Computed values

InGaAlAs3 [P3m1, #156] by GGA-PBEsol => lowest Γ-point phonon frequency excluding acoustic modes (imaginary reported as negative) 42.80 cm⁻¹
Na6SbBi [P-6m2, #187], -1% [0001] uniaxial strain by LDA => lowest Γ-point phonon frequency excluding acoustic modes (imaginary reported as negative) 38.71 cm⁻¹
Si2CGe [P3m1, #156] by PET-OMat-S (machine-learned potential) => lowest Γ-point phonon frequency excluding acoustic modes (imaginary reported as negative) 133.7 cm⁻¹
HgCd2S2Se [Imm2] by Stillinger-Weber (force field) => lowest Γ-point phonon frequency excluding acoustic modes (imaginary reported as negative) 77.45 cm⁻¹